Compound & Symmetry & System & Theory & Remark & Result \\
\hline
AgCu$_2$Al$_2$ & #127 & (100)-oriented surface, film 3.6 angstroms in thickness & LDA & - & D(E) averaged from about 0.2 eV below to about 0.2 eV above E$_F$ 0.313 states/eV per atom \\
Pd$_2$Au$_4$In$_3$ & #15 & (001)-oriented surface, film 7.6 angstroms in thickness & r2SCAN & - & D(E) averaged from about 0.2 eV below to about 0.2 eV above E$_F$ 0.346 states/eV per atom \\
NbMn4P2 & P42/mnm & (100) surface, 16.7 Å film & PBEsol & doubtful & D(E) averaged from about 0.2 eV below to about 0.2 eV above E$_F$ 0.838 states/eV per atom; electron spin polarization in an energy window around E$_F$ -3.45 %; maximum local spin moment 3.185 Bohr magnetons \\
Pd$_3$Ni$_7$ & #12 & (110)-oriented surface, film 10.4 angstroms in thickness & r2SCAN & - & D(E) averaged from about 0.2 eV below to about 0.2 eV above E$_F$ 0.937 states/eV per atom; electron spin polarization in an energy window around E$_F$ -69.86 %; maximum local spin moment 0.982 Bohr magnetons \\
Co2AgSn4 & R-3m & (0001) surface, 9.0 Å film & HSE06 & doubtful & D(E) averaged from about 0.2 eV below to about 0.2 eV above E$_F$ 0.426 states/eV per atom \\
YAgAl & P-6m2 & (11-20) surface, 9.1 Å film & HSE06 & doubtful: the cells may differ in a second way, such as a distortion that only some of them made, so their differences needn't come from the stated change & D(E) averaged from about 0.2 eV below to about 0.2 eV above E$_F$ 0.603 states/eV per atom \\
ordered Mg$_{0.5}$Zn$_{2.5}$Hf$_2$ & #123 & (110)-oriented surface, film 4.6 angstroms in thickness & r2SCAN & - & D(E) averaged from about 0.2 eV below to about 0.2 eV above E$_F$ 0.787 states/eV per atom \\
WAs & #109 & (110)-oriented surface, film 4.7 angstroms in thickness & r2SCAN & - & D(E) averaged from about 0.2 eV below to about 0.2 eV above E$_F$ 0.408 states/eV per atom \\
Mn$_2$Ge & #189 & - & PBEsol & - & D(E) averaged from about 0.2 eV below to about 0.2 eV above E$_F$ 0.597 states/eV per atom; electron spin polarization in an energy window around E$_F$ 4.40 %; G$_H$ 62.54 GPa; polycrystalline Young's modulus (Hill) 164.3 GPa; elastic constant C$_{11}$ 232.9 GPa; elastic constant C$_{12}$ 101.6 GPa \\
Ba5Ca & P-62m & (10-10) surface, 6.4 Å film & r2SCAN+SOC & doubtful: the cells may differ in a second way, such as a distortion that only some of them made, so their differences needn't come from the stated change & D(E) averaged from about 0.2 eV below to about 0.2 eV above E$_F$ 1.835 states/eV per atom \\
ZrNi2Sn & Fm-3m & - & r2SCAN & - & D(E) averaged from about 0.2 eV below to about 0.2 eV above E$_F$ 0.543 states/eV per atom; average electron speed at the Fermi level 3.870 10⁵ m/s \\
W4MoSi10 & C2/m & (001) surface, 14.8 Å film & r2SCAN+rVV10 & - & D(E) averaged from about 0.2 eV below to about 0.2 eV above E$_F$ 0.339 states/eV per atom \\
Rh8Cu & I4/mmm & - & r2SCAN+D3(BJ) & - & D(E) averaged from about 0.2 eV below to about 0.2 eV above E$_F$ 1.601 states/eV per atom \\
Pt$_2$Cu & - & (0001) film, thickness ~13 Å, Ni replacing the outermost Pt atoms & HSE06 & - & D(E) averaged from about 0.2 eV below to about 0.2 eV above E$_F$ 0.402 states/eV per atom; electron spin polarization in an energy window around E$_F$ -19.76 %; maximum local spin moment 1.079 Bohr magnetons \\
Au$_3$Ag$_3$Ga & #176 & (10$\bar{1}$0)-oriented surface, film 13.1 angstroms in thickness & PBEsol & - & D(E) averaged from about 0.2 eV below to about 0.2 eV above E$_F$ 0.324 states/eV per atom \\
Ta$_2$Ni$_3$ & #129 & (110)-oriented surface, film 8.9 angstroms in thickness & HSE06 & - & D(E) averaged from about 0.2 eV below to about 0.2 eV above E$_F$ 0.427 states/eV per atom \\
Y3NiSn5 & P-62m & (10-10) surface, 13.3 Å film & SG4 & - & D(E) averaged from about 0.2 eV below to about 0.2 eV above E$_F$ 0.535 states/eV per atom \\
Cu$_3$In$_2$ & #164 & (0001)-oriented surface, film 21.5 angstroms in thickness & vdW-DF3-opt1 & doubtful & D(E) averaged from about 0.2 eV below to about 0.2 eV above E$_F$ 0.332 states/eV per atom \\
IrPdGe$_2$ & #31 & (100)-oriented surface, film 10.9 angstroms in thickness & optB88-vdW & - & D(E) averaged from about 0.2 eV below to about 0.2 eV above E$_F$ 0.354 states/eV per atom \\
RuRh & - & (10-11) film, t$_{film}$ ≈ 9 Å, surface ∥ parent {20-21}_hex, Ni replacing the outermost Rh & r2SCAN & - & D(E) averaged from about 0.2 eV below to about 0.2 eV above E$_F$ 1.226 states/eV per atom \\
HfAu$_2$Al & #194 & (10$\bar{1}$0)-oriented surface, film 7.6 angstroms in thickness & HSE06 & doubtful & D(E) averaged from about 0.2 eV below to about 0.2 eV above E$_F$ 0.424 states/eV per atom \\
Y$_5$AuSe$_4$ & #87 & (100)-oriented surface, film 9.0 angstroms in thickness & r2SCAN & - & D(E) averaged from about 0.2 eV below to about 0.2 eV above E$_F$ 0.575 states/eV per atom \\
La$_2$RhSe & #166 & - & r2SCAN+SOC & - & D(E) averaged from about 0.2 eV below to about 0.2 eV above E$_F$ 0.614 states/eV per atom; average electron speed at the Fermi level 4.045 10⁵ m/s \\
ordered AlP$_{0.5}$As$_{0.5}$ & #166 & (11$\bar{2}$0)-oriented surface, film 9.0 angstroms in thickness & HSE06 & - & D(E) averaged from about 0.2 eV below to about 0.2 eV above E$_F$ 0.092 states/eV per atom \\